Calculated properties

Calculations on the (10-10) surface of rhombohedral AlZn2Au4Mg [R-3m] (t_film = 6.5 Å) with r2SCAN yield a mean distance to the nearest neighbour of 2.628 Å, a distance between the film's outermost nuclei of 5.555 Å and a shortest distance between two atoms of 2.514 Å.
Calculations on Nb incorporated on the W sublattice in B2 MoW [Pm-3m] (1-in-16 replacement) with HSE06 (remark: doubtful) yield a substitution energy of -0.62 eV.
Calculations on tetragonal Zn2Ca2Sr [P4/mbm] with r2SCAN+D4 yield a density of states within about 0.4 eV of the Fermi level of 0.725 states/eV per atom.
With HSE06+D3(BJ), we obtain for a neutral S vacancy in In4Se3S [Pm] (32-atom cell, from the pure elements) (remark: doubtful: it includes the strain energy of another functional's geometry) a formation energy of 3.03 eV.
Calculations on Cd substituting for Si in α-quartz SiO2 [P3221] (1 in 18) with r2SCAN yield a lattice constant a of 4.931 Å, a lattice constant c of 5.499 Å, a mean distance from the doped site to its 4 nearest neighbours of 2.061 Å and a change in volume per atom of 2.453 %.
With r2SCAN+D3(BJ)-ATM, we obtain for a neutral Ge interstitial in triclinic potassium germanium trichloride (KGeCl3) [P-1] (simulation box of 30 atoms) a theoretical widest gap near the Fermi level of 2.179 eV and a theoretical gap between filled and empty levels of 2.179 eV.
Calculations on monoclinic MoScCa2O6 [C2/m] with HISS yield a largest spin moment on one atom of 0.628 μB.
Calculations on the (001) surface of monoclinic PtSeTe [P21/m] (t_film = 13.6 Å) with LDA (remark: doubtful: it includes the strain energy of another functional's geometry) yield a surface energy of 0.99 J/m2.
With LDA, we obtain for Sn substituting for Ga (4-fold site) in Y2AgCu4Ga3 [C222] (1 in 9) a density of states within about 0.4 eV of the Fermi level of 0.532 states/eV per atom.
Calculations on Hg substituting for Au in PdAu [R-3m] (1 in 16) with LDA (remark: doubtful: it includes the strain energy of another functional's geometry) yield a substitution energy of -0.88 eV.
Calculations on rhombohedral MoY6O12 [R-3] with LDA (remark: doubtful: it includes the strain energy of another functional's geometry) yield a formation energy of -3.68 eV/atom.
Calculations on Fe substituting for Zn in ZnWO4 [P2/c] (1 in 4) with PBEsol yield a substitution energy of 1.20 eV.